Calculated properties

Si–O bond cleavage in SiF₃-OSiH₃ (SiO₂ cluster model) by HO₂⁻ in aqueous solution with the anion's O–O bond left intact, associative pathway, 3 additional explicit waters, etchant concentration 1 mol/L / DLPNO-CCSD(T)/CBS//B3LYP-D4 plus ωB97M-V/SMD solvation (remark: this method missed its lab check; no saddle was found, so a constrained structure stands in for it; in ωB97M-V/SMD it lies below a neighboring minimum, so is no barrier from that side) / activation free energy from the separated reactants to the first transition state (Si–O bond formation) at 25 °C 18.9 kJ/mol
Si–O bond cleavage in Si(OSiH₃)F₂-OSiH₃ (a cluster model of SiO₂) by F⁻ in aqueous solution, associative pathway, 3 additional explicit waters, etchant concentration 1 mol/L / DLPNO-CCSD(T)/CBS//B3LYP-D4 plus ωB97M-V/SMD solvation (remark: this method missed its lab check; in ωB97M-V/SMD it lies below a neighboring minimum, so is no barrier from that side) / activation free energy from the separated reactants to the first transition state (Si–F bond formation) at 25 °C 22.7 kJ/mol